DFT results

We ran DFT-r2SCAN on a Si vacancy with added 2 H near the interface of HfSiO4 on Si(001) (3.1 Å into the Si from interface 1, the upper (001) face of Si against HfSiO4) (remark: one site in one model; includes a wider rearrangement of the stack; the defect moves or rebonds away from this site; not checked against measurements) and found that its binding energy (positive if bound) relative to 2 separate atoms of interstitial H 7.9 Å into the Si (Fermi level at the VBM of Si) is 2.54 eV, its binding energy (positive if bound) relative to 2 separate atoms of interstitial H 7.9 Å into the Si (Fermi level at mid-gap of Si) is 3.30 eV and its binding energy (positive if bound) relative to 2 separate atoms of interstitial H 7.9 Å into the Si (Fermi level at the CBM of Si) is 3.24 eV.